1. α-cristobalite SiO2(101) terminated by 4.9 non-geminal single silanol groups per nm², reaction O-Hf(MeCp)2(OMe)* + H2O + H2O → O-Hf(MeCp)2(OH)* + MeOH + H2O (co-reactant's ligand exchange; following O-H* + Hf(MeCp)2Me(OMe) → O-Hf(MeCp)2(OMe)* + CH4; the grafted Hf is bonded to one O of the surface), lateral cell area of 1.63 nm²: r²SCAN+rVV10 (remark: not checked against measurements) E_ads of both co-adsorbed molecules before reaction (negative if bound) -1.26 eV, reaction energy with both reactants and products at infinite separation 0.34 eV, reaction energy at the most stable site found, from separated reactants to separated products -0.07 eV, reaction energy from separated reactants to adsorbed products, before desorption -0.55 eV, energy change on desorption of both gaseous reaction products 0.89 eV
2. Si(111) covered by 1 ML H (one per top Si atom), etch step (*Si)GeH2Cl + HF(g) + H2O(g) → *SiH + GeH2ClF(g) + H2O(g) (HF breaking the last Ge-Si back bond, with H2O as the proton's relay), A = 1.15 nm² per surface cell: rev-vdW-DF2//r²SCAN+rVV10 (remark: not checked against measurements) pre-reaction coadsorption energy of both molecules, negative when bound -0.76 eV, energy of the separated products relative to the separated reactants -0.01 eV, reaction energy from the separated reactants to the adsorbed products, before desorption -0.47 eV, energy required to desorb both product molecules into the gas phase 0.47 eV
3. a-Si3N4 surface at coverages of 4.3 nm⁻² for NH2 and 4.3 nm⁻² for NH, etch step (*N)3SiF + HF(g) + H2O(g) → (*N)2SiF2 + *NH + H2O(g) (HF breaking the Si-N back bond, with H2O as the proton's relay), Si site with initial bond lengths Si-F 1.61 Å and Si-N 1.74, 1.74, 1.75 Å, breaking the 1.74 Å bond, 1.16 nm² cell: rev-vdW-DF2//r²SCAN+rVV10 (remark: not checked against measurements; one patch of a glass that a learned potential made; one site of one small amorphous model; the surface is metastable, as it has a lower form) ΔE_ads of the co-adsorbed reactant pair (negative if favorable) -1.24 eV
4. Si0.5Ge0.5(100)-(2×1), with one H on each dimer atom, etch step (*Ge)2(*GeH)Si(OH) + H2O(g) + H2O(g) → (*Ge)2Si(OH)2 + *GeH2 + H2O(g) (H2O breaking the Si-Ge dimer bond, with a second H2O as the proton's relay), at the Si that starts bonded to O at 1.66, Ge at 2.39, Ge at 2.39 and Ge at 2.46 Å, whose 2.46 Å bond breaks, 1.22 nm² cell: r²SCAN+rVV10 (remark: not checked against measurements; one random arrangement of the alloy) ΔE_ads of the co-adsorbed reactant pair (negative if favorable) -0.94 eV, E_rxn (non-interacting products minus non-interacting reactants) -1.00 eV, reaction energy from separated reactants to separated products at the most favorable site found -1.06 eV, reaction energy from separated reactants to adsorbed products -1.23 eV, desorption energy E_des of the volatile product 0.23 eV
5. Ge(111) with a monolayer of H (one on each outermost Ge atom), etch step (*Ge)2GeF2 + HF(g) + NH3(g) → (*Ge)GeF3 + *GeH + NH3(g) (HF breaking the Ge-Ge back bond, with NH3 as the proton's relay; once the site has reacted with 1 HF), 1.25 nm² slab model: HSE06-D3(BJ)//r²SCAN+rVV10 (remark: not checked against measurements) ΔE_ads of the co-adsorbed reactant pair (negative if favorable) -1.05 eV, E_rxn (non-interacting products minus non-interacting reactants) 0.05 eV, reaction energy from separated reactants to adsorbed products -0.22 eV, desorption energy E_des of the volatile product 0.27 eV
6. AlN(10-10) with each surface Al terminated by one F and each surface N by one H, etch step *AlF + *N + HF(g) + HF(g) → *AlF-F + *N-H + HF(g) (HF splitting its H-F bond over AlF and N, with a second HF as the proton's relay), 0.93 nm² slab model: RPBE//r²SCAN+rVV10 (remark: not checked against measurements) ΔE_ads of the co-adsorbed reactant pair (negative if favorable) -0.32 eV, E_rxn (non-interacting products minus non-interacting reactants) 0.69 eV, reaction energy from separated reactants to adsorbed products 0.55 eV, desorption energy E_des of the volatile product 0.14 eV